Simulation summary

crystal & symmetry & theory & G-modulus [GPa] & E-modulus [GPa] \\
\hline
CrV8Hf3 & P3m1 & r²SCAN & 40 & 108 \\